KAlS₂ [No. 5], Kᵢ (q = 0), 32-atom host supercell by rMS-RPBEl => largest spin moment on one atom 0.019 μB
NaFeGe₂O₆(001) [No. 15], 10.5-Å-thick slab by PBEsol+U (remark: not the ground state) => largest spin moment on one atom 4.294 μB
Ni₂Ge₃O₈(100) [No. 12], 4.7-Å-thick slab by r2SCAN+rVV10 => largest spin moment on one atom 1.579 μB
LaNiO3 [R-3c] by HSE12 => largest spin moment on one atom 1.293 μB
Nb3ReSe8 [Cm], sheet, 2 layers by HSE06+D3(BJ) => largest spin moment on one atom 0.678 μB
ScAlO₃ perovskite, Ta_{Al}, sublattice concentration 1/8 by mBJ (remark: doubtful: differences from other cells or methods may come from unequal k-meshes, smearings or other settings) => largest spin moment on one atom 1.101 μB
LaCrCl₅F [No. 107] by RS-DDH => largest spin moment on one atom 2.621 μB
SmNbO4 [C2/c] by HSE => largest spin moment on one atom 4.901 μB
Mn₃Ir(111) [No. 221], 4.1-Å-thick slab by rev-vdW-DF2 (remark: doubtful: the cells may be in different spin or electronic states, so their differences needn't come from the stated change) => largest spin moment on one atom 0.000 μB
VMoF₆ [No. 148] by r²SCAN => largest spin moment on one atom 1.925 μB
MnPdO₄ [No. 2] by r2SCAN+rVV10 => largest spin moment on one atom 2.518 μB
RbKMn₂F₆ [No. 121] by TASK (remark: not the ground state) => largest spin moment on one atom 4.705 μB